Calculated properties

When a Ti-for-Hf substitution paired with an interstitial Li atom (Ti(Hf)–Li(i)) in monoclinic hafnium oxide (N↑ − N↓ equivalent to 0 μB at q = +1 and 1 μB at q = 0) is calculated with r2SCAN meta-GGA (remark: such energies were too low in their lab check), the vertical emission energy if radiative (electron capture at charge +1) is 0.75 eV and the vertical photoionization energy (electron release from charge 0) is 2.56 eV.
We ran HISS on a Ta-for-Hf substitution paired with an interstitial H atom (Ta(Hf)–H(i)) in HZO (Pc) (N↑ − N↓ equivalent to 0 μB at q = +2 and 1 μB at q = +1) (remark: one charge is never the lowest (negative U); the pair isn't bound at some charges; the host also self-traps holes; such values missed their lab check) and found that its vertical emission energy if radiative (hole capture at charge +1) is 3.92 eV and its vertical photoionization energy (hole release from charge +2) is 5.98 eV.